With PBE, we obtain for orthorhombic TiNiSi (space group Pnma) a ΔH<sub>f</sub> of -0.85 eV atom⁻¹.
With PET-OMAD-S (machine-learned potential), we obtain for rock-salt SnSe (space group Fm-3m) a ΔH<sub>f</sub> of -0.45 eV atom⁻¹. In experiments on SnSe (SOL-B), the formation enthalpy is -22.6 kcal/mol (298 K).
With vdW-DF-C09, we obtain for As<sub>4</sub>HgNaSc<sub>3</sub> (space group P-43m, #215) (remark: doubtful: it includes the strain energy of another functional's geometry) a ΔH<sub>f</sub> of -0.53 eV atom⁻¹.
With revTPSS, we obtain for ordered Hf<sub>2.5</sub>Zr<sub>1.5</sub>CN<sub>3</sub> (space group Pm, #6) (remark: doubtful: it includes the strain energy of another functional's geometry) a ΔH<sub>f</sub> of -1.70 eV atom⁻¹.
Calculations on Ge<sub>3</sub>MoSi<sub>3</sub>W<sub>2</sub> (space group C2, #5) with PW91 yield a ΔH<sub>f</sub> of -0.07 eV atom⁻¹.
Calculations on ordered InSe<sub>0.5</sub>S<sub>0.5</sub> (space group P-6m2, #187) with PBE+D3(BJ) yield a ΔH<sub>f</sub> of -0.54 eV atom⁻¹.
With PET-OMat-S (machine-learned potential), we obtain for Al<sub>2</sub>As<sub>3</sub>BiGa<sub>2</sub> (space group Fmm2, #42) a ΔH<sub>f</sub> of -0.25 eV atom⁻¹.
With rev-vdW-DF2, we obtain for a 2D slab of ClFe<sub>2</sub>P (space group P4mm, #99) (1 layer) (remark: doubtful) a ΔH<sub>f</sub> of -0.04 eV atom⁻¹.
With LAK, we obtain for HLi<sub>4</sub>N (space group I4<sub>1</sub>/a, #88) (remark: doubtful: it includes the strain energy of another functional's geometry) a ΔH<sub>f</sub> of -0.47 eV atom⁻¹.
Calculations on a 2D slab of SSe<sub>3</sub>SnZr with PBE (remark: doubtful: it includes the strain energy of another functional's geometry) yield a ΔH<sub>f</sub> of -0.81 eV atom⁻¹.
With PBEsol, we obtain for CuO<sub>2</sub>Ti (space group R-3m, #166) a ΔH<sub>f</sub> of -2.03 eV atom⁻¹.
With PBE, we obtain for O<sub>10</sub>TiVW<sub>2</sub> (space group Pmm2, #25) a ΔH<sub>f</sub> of -2.25 eV atom⁻¹.
With r²SCAN, we obtain for AlInO<sub>3</sub> (space group R3c, #161) a ΔH<sub>f</sub> of -2.52 eV atom⁻¹.
Calculations on CoCuSi<sub>2</sub> (space group Pmn2<sub>1</sub>, #31) with PBE yield a ΔH<sub>f</sub> of -0.21 eV atom⁻¹.
Calculations on chalcopyrite As<sub>2</sub>MgSi (space group I-42d, #122) with r2SCAN+rVV10 yield a ΔH<sub>f</sub> of -0.41 eV atom⁻¹.
With MACE-MPA-0 (machine-learned potential), we obtain for GaIn<sub>6</sub>O<sub>12</sub>Sc (space group R3, #146) a ΔH<sub>f</sub> of -1.98 eV atom⁻¹.
With PBE, we obtain for Bi<sub>3</sub>Cs<sub>5</sub>Sr<sub>2</sub> (space group I4/mmm, #139) a ΔH<sub>f</sub> of -0.53 eV atom⁻¹.
With r²SCAN, we obtain for B-phase O<sub>2</sub>V (remark: doubtful: it includes the strain energy of another functional's geometry) a ΔH<sub>f</sub> of -2.63 eV atom⁻¹. Experiment gives V2O4 (P21/c) a formation enthalpy of -342 kcal/mol (298 K).
Calculations on CdPt<sub>2</sub>Sr<sub>2</sub> (space group Immm, #71) with PBEsol yield a ΔH<sub>f</sub> of -0.70 eV atom⁻¹.
Calculations on CSi<sub>9</sub>Sn<sub>2</sub> (space group P3, #143) with r²SCAN (remark: doubtful: it includes the strain energy of another functional's geometry) yield a ΔH<sub>f</sub> of 0.15 eV atom⁻¹.
Calculations on Ni2Au (space group C2/m) with PBE yield a ΔH<sub>f</sub> of 0.15 eV atom⁻¹.
With PET-MAD-S 1.6 (machine-learned potential), we obtain for GaAl2SbAs2 (space group P3m1) a ΔH<sub>f</sub> of -0.40 eV atom⁻¹.
With RPBE, we obtain for Lu<sub>4</sub>O<sub>3</sub>S<sub>3</sub> (space group Pm, #6) (remark: doubtful: it includes the strain energy of another functional's geometry) a ΔH<sub>f</sub> of -2.63 eV atom⁻¹.
With LDA, we obtain for SSb<sub>2</sub>Se<sub>2</sub> (space group Pnma, #62) (remark: doubtful: it includes the strain energy of another functional's geometry) a ΔH<sub>f</sub> of -0.25 eV atom⁻¹.